formula & space group & case & theory & remark & result \\
\hline
orthorhombic Rb$_2$TlAs & Amm2 & lattice fixed to that of Cs$_2$TlAs & DFT-r2SCAN & - & G$_{VRH}$ 5.60 GPa; Hill-averaged Young's modulus 13.84 GPa; Poisson's ratio from the Hill-averaged bulk and shear moduli 0.235; longitudinal sound velocity v$_l$ (polycrystalline) 1.962 km/s; polycrystalline transverse sound velocity 1.155 km/s \\
Hf2Te & C2/m & +3% biaxial strain in the (001) plane, other dimensions held & DFT-HSE06 & - & N(E) within ~0.4 eV of E$_F$ 0.475 states/eV per atom; ΔE vs. the undeformed cell 26.06 meV/atom; mean in-plane stress (negative in compression) 5.376 GPa \\
trigonal Nb$_4$MoSi$_3$C$_8$ & P3m1 & (0001)-plane biaxial strain: -1.6% & PET-OMAD-S (machine-learned potential) & - & ΔE vs. the undeformed cell 6.414 meV/atom; mean in-plane stress (negative in compression) -5.321 GPa \\
Cu2CdSnS2Se2 & P1 & P1 order with 67% unlike pairs & PBE0 & doubtful: it includes the strain energy of another functional's geometry & energy per atom referenced to the C2 atomic arrangement 9.785 meV/atom \\
tetragonal TaTi & P4/nmm & (100)-plane biaxial strain: +1.5% & DFT-r2SCAN & - & cell volume per atom 18 Å^3/atom \\
tetragonal InGa$_2$ & I4/mmm & +1% uniaxial deformation along [100] & DFT-HSE06 & - & theoretical band gap E$_g$ 0.0 eV \\
Ti2CrIr2CuGa2 & P-4m2 & - & v2-sregTM & - & net magnetization 0.2 μB/atom \\
tetragonal Hf$_4$Mn & I4/m & - & r²SCAN+rVV10 & - & cell volume per atom 19 Å^3/atom \\
Mo6SnPb & P4/mmm & - & DFT-HSE06 & without LO-TO splitting & highest Γ-point phonon frequency 255 cm^-1 \\
orthorhombic Ti$_2$ZnGa$_3$ & Cmmm & -0.5% uniaxial deformation along [100] & MACE-MPA-0 (machine-learned potential) & - & ΔE vs. the undeformed cell 0.154 meV/atom; stress along the uniaxial loading direction (positive for tension) -0.635 GPa \\
tetragonal CaAgBi & P4/nmm & - & DFT (LDA) & - & theoretical band gap E$_g$ 0.0 eV \\
tetragonal La$_2$SbSe & P4/mmm & - & DFT-r2SCAN & - & N(E) within ~0.4 eV of E$_F$ 0.434 states/eV per atom \\
cubic MnPd$_2$Ga & Fm$\bar{3}$m & - & TM & - & N(E) within ~0.2 eV of E$_F$ 0.475 states/eV per atom; mean Fermi velocity ⟨v$_F$⟩ 6.592 10⁵ m/s; spin polarization near E$_F$ -19.56 %; maximum atom-resolved spin moment 3.836 μ_B \\
tetragonal MnPt$_6$Zn & P4/mmm & - & DFT-PBEsol & - & N(E) within ~0.2 eV of E$_F$ 0.769 states/eV per atom; spin polarization near E$_F$ 17.96 %; maximum atom-resolved spin moment 3.591 μ_B \\
monoclinic NbMoCo & Cm & at 5 GPa & r²SCAN+rVV10 & - & cell volume per atom 14 Å^3/atom \\
MgY2 & I4/mmm & - & DFT-PBEsol & - & N(E) within ~0.2 eV of E$_F$ 1.443 states/eV per atom; mean Fermi velocity ⟨v$_F$⟩ 2.073 10⁵ m/s; G$_{VRH}$ 24.52 GPa; Hill-averaged Young's modulus 61.80 GPa; elastic tensor component C$_{11}$ 66.98 GPa; elastic tensor component C$_{12}$ 27.71 GPa \\